aqueous-phase reaction of HF, with H₃O⁺, on Ge(OH)₃-F that breaks its Ge-F bond, associative mechanism, 3 additional explicit waters, preformed etchant complex at 1 mol/L / PBE0-D3(BJ)/SMD//B3LYP-D4 (remark: this method missed its lab check) / Gibbs free energy of the reactant complex relative to the separated reactants at 25 °C: 18.2 kJ/mol / ΔG‡(TS1) vs. separated reactants (Ge–F formation + H transfer, 25 °C): 36.2 kJ/mol / ΔG of the adduct intermediate with respect to the separate reactants at 25 °C: 12.2 kJ/mol / relative Gibbs energy of TS2 (Ge-F cleavage and H transfer, 25 °C, separated reactants = 0): 33.0 kJ/mol / Gibbs free energy of the product complex relative to the separated reactants at 25 °C: 19.6 kJ/mol
aqueous cleavage of the Si-O bond of SiF-O at a corner of the cube Si8O12, whose other corners bear H (a cluster model of SiO2) by acid hydrolysis with H3O⁺, 1 M etchant, 3 more waters treated explicitly, associative channel / LC-ωPBE-D3(BJ)/SMD//B3LYP-D4 (remark: this method missed its lab check; probably too high, as the hydronium must stay beside the bond) / Gibbs free energy of the reactant complex relative to the separated reactants at 25 °C: 40.7 kJ/mol / activation free energy from the separated reactants to the first transition state (Si–O bond formation) at 25 °C: 103.9 kJ/mol / ΔG of the adduct intermediate with respect to the separate reactants at 25 °C: 97.8 kJ/mol / G_rel of the second TS (Si–O bond rupture with 2 H transfers, 25 °C, isolated reactants = 0): 106.1 kJ/mol / Gibbs free energy of the product complex relative to the separated reactants at 25 °C: 47.0 kJ/mol
F⁻-induced Si–Si bond scission in the silicon model cluster SiH(SiH₃)₂–SiH₃ in water, direct reaction in 1 M etchant without forming an adduct, 6 extra explicit solvent waters / LC-ωPBE-D3(BJ)/SMD//B3LYP-D4 (remark: this method missed its lab check) / Gibbs free energy of the reactant complex relative to the separated reactants at 25 °C: 27.8 kJ/mol / relative Gibbs energy ΔG of the intermediate (bond cleaved, incoming group bound to the central atom, 25 °C, separated reactants as zero): 122.7 kJ/mol / Gibbs free energy of TS2 (Si–O bond formation and 2 H transfers) relative to the separated reactants at 25 °C: 132.1 kJ/mol / Gibbs free energy of the product complex relative to the separated reactants at 25 °C: -6.6 kJ/mol
the aqueous oxidation of the Si-Ge bond of SiH2(GeH3)-GeH3 (a cluster model of SiGe) by Cl2, 3 further explicit waters, etchant at 1 mol/L, one-step oxidation / ωB97M-V/C-PCM//B3LYP-D4 (remark: this method missed its lab check) / Gibbs free energy of the reactant complex relative to the separated reactants at 25 °C: 42.2 kJ/mol / G(TS) − G(separated reactants) at 25 °C for forming Si-Cl and Ge-Cl while breaking Si-Ge and Cl-Cl: 131.5 kJ/mol / Gibbs free energy of the product complex relative to the separated reactants at 25 °C: -307.6 kJ/mol
aqueous oxidation of the Si-C bond in SiF₃-CH₂SiH₃, a cluster model of SiC or SiCO, by H₂SO₅, +3 explicit H2O, [preassociated etchant] = 1 M, stepwise oxidation / LC-ωPBE-D3(BJ)/SMD//B3LYP-D4 (remark: this method missed its lab check) / Gibbs free energy of the reactant complex relative to the separated reactants at 25 °C: 25.6 kJ/mol / ΔG of the adduct intermediate with respect to the separate reactants at 25 °C: 63.3 kJ/mol / ΔG of TS2 relative to the separated reactants (C–O formation, Si–C and O–O cleavage, H transfer, 25 °C): 167.2 kJ/mol / Gibbs free energy of the product complex relative to the separated reactants at 25 °C: -294.6 kJ/mol
the aqueous cleavage of the In-O bond of In(OH)2(H2O)-OIn(OH)2(H2O) (a cluster model of In2O3) by Cl⁻, 3 further explicit waters, etchant at 1 mol/L, a path on which the metal first binds the new group / LC-ωPBE-D3(BJ)/SMD//B3LYP-D4 (remark: this method missed its lab check; includes the metal's uptake of water; the metal may hold too few waters; forms with a further bridge, which can be much lower, were left out) / Gibbs free energy of the reactant complex relative to the separated reactants at 25 °C: -36.6 kJ/mol / activation free energy from the separated reactants to the first transition state (In–Cl bond formation) at 25 °C: -24.6 kJ/mol / G(intermediate) − G(separated reactants) at 25 °C (bond intact, new non-aqua ligand on the metal): -54.0 kJ/mol / ΔG‡(TS2) with respect to the separated reactants for In–O bond scission at 25 °C: -12.7 kJ/mol
Ge-Ge bond of the germanium cluster model GeH(GeH₃)(OH)-GeH₃ undergoing oxidation by H₂O₂ plus F⁻ in aqueous solution, 1 mol dm⁻³ preassociated etchant, 3 further water molecules treated explicitly, oxidation in one elementary step / ωB97M-V/SMD//B3LYP-D4 (remark: this method missed its lab check) / Gibbs free energy of the reactant complex relative to the separated reactants at 25 °C: 19.5 kJ/mol / Gibbs energy of the transition state relative to the separated reactants (2 Ge-O bonds form, Ge-Ge breaks, O-O breaks and 3 H transfers, 25 °C): 148.9 kJ/mol / Gibbs free energy of the product complex relative to the separated reactants at 25 °C: -351.8 kJ/mol
reaction in water of the HF₂⁻ anion with the silicon nitride model compound Si(OH)₃-NHSiH₃ to break the Si–N bond, 1 M etchant, 2 more waters treated explicitly, associative channel / DLPNO-CCSD(T)/CBS//B3LYP-D4 plus ωB97M-V/SMD solvation (remark: this method missed its lab check) / Gibbs free energy of the reactant complex relative to the separated reactants at 25 °C: 7.3 kJ/mol / activation free energy from the separated reactants to the first transition state (Si–F bond formation) at 25 °C: 44.3 kJ/mol / ΔG for forming the first intermediate, an adduct, from the separate reactants at 25 °C: 24.2 kJ/mol / ΔG(separated reactants → TS2) at 25 °C with 2 H transfers in TS2: 60.8 kJ/mol / ΔG(separated reactants → adduct Int2) at 25 °C: 7.1 kJ/mol / ΔG(TS3, Si–N cleavage) vs. separated reactants at 25 °C: 14.0 kJ/mol
wet-etch step in which H₃PO₄ in water breaks the Al-P bond of the AlP cluster model Al(OH)₂(H₂O)-PH₂, 3 extra explicit H2O, [etchant] = 1 M, incoming ligand coordinates to the metal first / PBE0-D3(BJ)/SMD//B3LYP-D4 (remark: this method missed its lab check; includes the metal's uptake of water; the metal may hold too few waters) / Gibbs free energy of the reactant complex relative to the separated reactants at 25 °C: -28.1 kJ/mol / Gibbs free energy of the first intermediate (bond intact, new non-water ligand on the metal) relative to the separated reactants at 25 °C: -3.6 kJ/mol / relative Gibbs energy ΔG of INT2 (bond uncleaved, incoming non-water group bound to the metal, 25 °C, separated reactants as zero): -42.7 kJ/mol / Gibbs free energy of TS3 (H transfer) relative to the separated reactants at 25 °C: -14.8 kJ/mol / third-intermediate free energy relative to infinitely separated reactants (non-water ligand added to the metal, bond still intact, T = 25 °C): -88.2 kJ/mol / Gibbs free energy of the product complex relative to the separated reactants at 25 °C: -103.6 kJ/mol